Formula & Space group & System & Method & Remark & Result & experiment \\
\hline
Mg2 Se2 Te3 Zn3 & R3m & - & PET-MAD-S 1.6 (machine-learned potential) & - & c$_{44}$ 16.43 GPa; Hill-averaged Poisson ratio 0.306; polycrystalline longitudinal sound velocity 3.942 km/s; transverse elastic wave velocity in the polycrystal 2.084 km/s; Θ$_{D}$ (elastic) 228.7 K & - \\
W5Ru3 & P4/mmm & - & DFT-LDA & - & average volume per atom 14.8 Å³ per atom & - \\
BiSbS2F2 & Pmn21 & - & rVV10 & - & calculated energy gap 1.53 eV & - \\
TiS & P-6m2 & - & GGA-PBEsol & - & lowest zone-center optical phonon frequency (negative if imaginary) 345.7 cm⁻¹ & - \\
N1 Ti1 W1 & C2/m & same cell size and shape as WMoN & v2-sregTM & - & calculated energy gap 0.00 eV & - \\
Ga1 N1 Zr2 & R-3m & same cell size and shape as Ti$_{2}$GaN & r2SCAN meta-GGA & without LO-TO splitting & top zone-centre optical mode 653 cm⁻¹ & - \\
Al1 Ru1 Ti2 & Immm & - & MACE-MPA-0 (machine-learned potential) & - & average volume per atom 15.4 Å³ per atom & - \\
ordered Ga$_{0.5}$Al$_{0.5}$As & P2$_{1}$/m & - & r2SCAN meta-GGA & - & formation energy -0.32 eV per atom & - \\
BaTiAs2 & P63/mmc & - & r2SCAN meta-GGA & - & average volume per atom 24.7 Å³ per atom & - \\
Mg2Si2PAs3 & C2 & - & HSE06 hybrid DFT & - & m$_{h}$* (harmonic average over directions) 0.284 mₑ & - \\
ordered In$_{0.5}$Al$_{0.5}$N & P3m1 & +1% isotropic strain within the (11-20) plane & PBEsol on HSE06 bands with spin–orbit coupling & - & mean mobility of electrons over crystal directions at 300 K 1050 cm²/(V s); mean electron mobility in the plane of strain at 300 K 1062 cm²/(V s); cross-plane electron mobility (normal to the strained plane, 300 K) 1026 cm²/(V s); one-third of the trace of the hole mobility tensor at 300 K 55.62 cm²/(V s); mean in-plane hole mobility at 300 K (plane of strain) 24.09 cm²/(V s); hole mobility perpendicular to the strained plane at 300 K 118.7 cm²/(V s) & - \\
Al1 Pt1 & Pnma & - & rMS-RPBEl & - & average volume per atom 15.2 Å³ per atom & - \\
Cd4TeSe3 & P-43m & - & GGA-PBEsol & - & m$_{h}$* (harmonic average over directions) 0.111 mₑ; VRH shear modulus G 14.81 GPa; Young's modulus E in the Hill approximation 40.36 GPa; maximum zone-centre phonon frequency ω$_{max}$ of the modelled cell 176.9 cm⁻¹; alloy formation enthalpy from the F-43m parent compounds CdTe and CdSe 11.11 meV/atom; Hill-averaged Poisson ratio 0.363 & - \\
Ba1 Ni1 & P6$_{3}$/mmc & same cell size and shape as BaPt & r2SCAN meta-GGA & - & net spin moment 0.00 μ_B/atom & - \\
Pd2 Pt2 Zn1 & Immm & - & r2SCAN meta-GGA & without LO-TO splitting & top zone-centre optical mode 209 cm⁻¹ & - \\
HfSiO4 & I41/amd & +1% biaxial strain in the (100) plane & DFT-LDA & - & energy difference ΔE with respect to the unstrained lattice 3.620 meV/atom; mean in-plane stress σ$_{∥}$ (positive = tensile) 5.640 GPa & - \\
Al3B2As5 & Imm2 & on the lattice of Ga3B2As5 & BEEF-vdW & - & calculated energy gap 0.86 eV & - \\
As4 Cd1 Ga2 Ge1 & I-42m & same cell size and shape as CdGa$_{2}$SnAs$_{4}$ & MACE-MPA-0 (machine-learned potential) & - & lowest zone-center optical phonon frequency (negative if imaginary) 56.65 cm⁻¹ & - \\
alpha-PbBiVO$_{5}$ & - & - & GGA-PBEsol & - & calculated energy gap 2.78 eV & - \\
PbGe5Si2 & Pmm2 & - & GGA-PBEsol & without LO-TO splitting & top zone-centre optical mode 387 cm⁻¹ & - \\
Be2 Mg2 S1 Te3 & P-4m2 & - & PBEsol+D3 & - & calculated energy gap 1.69 eV & - \\
Hf1 Pd1 Rh2 & P4/mmm & - & r2SCAN meta-GGA & - & phonon-limited basal-plane resistivity at 300 K 13.36 μΩ cm; phonon-induced electrical resistivity in the c direction at 300 K 13.48 μΩ cm; λ$_{e}$-ph 0.328; 300 K electron mean free path 7.498 nm & - \\
Cu2Ga2Se3S & C2 & at 2 GPa & HSE06 hybrid DFT & - & calculated lowest direct band-gap energy E$_{dir}$ 1.665 eV & CuGaS0.5Se1.5 (alloy, I-42d) at ambient pressure: optical gap = 1.67 eV (absorption) \\
Mg5 P4 Sr1 & P-3m1 & - & GGA-PBEsol & - & bulk modulus B$_{0}$ 61 GPa & - \\